Computed values

With DFT (r2SCAN), we obtain for BeCu (Pm-3m, no. 221) (pure shear stress on the (110) plane in the [001] direction) (remark: past the first instability in r2SCAN) an effective elastic constant of the slowest sound wave at shear strain γ = 14% of 7.3 GPa and an effective elastic constant of the slowest sound wave at shear strain γ = 21% of -22.1 GPa.
With DFT (r2SCAN), we obtain for Rh (Fm-3m) (in shear on (001) along [110], other stresses relaxed) an effective elastic constant of the slowest sound wave at shear strain γ = 10.5% of 66.0 GPa.